DFT results

formula; symmetry; method; result
LiBiTe2; Cm; r2SCAN+D4; volume 30.4 Å3/atom
AgPbOBr; P4/nmm; r2SCAN; ε∞ 5.69
PbGe2S4; Ama2; r2SCAN+rVV10; volume 24.1 Å3/atom
VSbO4; I41/a; r2SCAN; volume 12.0 Å3/atom